Task: estimate the r2SCAN+rVV10 with HSE06 band edges result for trirutile MgSb2O6(001) covered by tetragonal SnO2(110), fit 2.
Answer: valence offset (film less substrate) -0.376 eV and conduction offset (film less substrate) -0.796 eV

Task: estimate the r2SCAN+rVV10 with HSE06 band edges result for hexagonal GaN(10-10) contacted by trigonal Ti2O(01-11) (remark: this method failed a lab check: a barrier's change between two metals on one substrate).
Answer: electron barrier 0.583 eV and hole barrier 2.62 eV

Q: What does r2SCAN+rVV10 give for cubic NaCl(100) grown on cubic CaS(100)?
A: The work of separation is 0.813 J/m², the shortest distance across is 2.78 Å and the interface dipole is -0.589 eV.

Q: What does r²SCAN give for BAs(001) contacted by V?
A: The interface energy is 0.563 J/m².

Q: What does r²SCAN give for Zr3Te(001) surface (I-4)?
A: The work function is 3.23 eV.

Q: What does r2SCAN+rVV10 give for hexagonal WN(10-10) grown on tetragonal Cu2HgSiTe4(001)?
A: The shortest distance across is 1.96 Å and the interface dipole is 0.347 eV.

Q: What does r2SCAN+rVV10 give for tetragonal CuAl2(110) grown on orthorhombic AlGaN2(100) [wurtzite (11-20)]?
A: The shortest distance across is 1.86 Å and the interface dipole is 0.212 eV.

Q: What does r2SCAN+rVV10 with HSE06 band edges give for trigonal CaI2(0001) contacted by hexagonal LaZn5(0001) (remark: this method failed a lab check: a barrier's change between two metals on one substrate)?
A: The electron barrier is 0.811 eV and the hole barrier is 3.47 eV.

Task: estimate the r²SCAN result for Y3Ge5 on Ge(110).
Answer: interface energy 0.364 J/m²

Q: What does r2SCAN+rVV10 give for SiO2(001) [I-42d] grown on monoclinic YTaO4(11-1)?
A: The work of separation is 2.11 J/m², the shortest distance across is 1.64 Å and the interface dipole is 2.22 eV.

Q: What does r2SCAN+rVV10 give for CsCl-type NdCd(110) grown on hexagonal AlN(11-20)?
A: The shortest distance across is 2.41 Å and the interface dipole is -0.236 eV.

Q: What does r2SCAN+rVV10 give for the Ti(0001)–1L WSSe (S side down) interface (remark: the sheet didn't stay whole)?
A: The unrelaxed work of separation is 2.31 J/m², the spacing is 2.01 Å, the work function of the contact is 4.66 eV and the change of vacuum level on adding the sheet is -0.646 eV.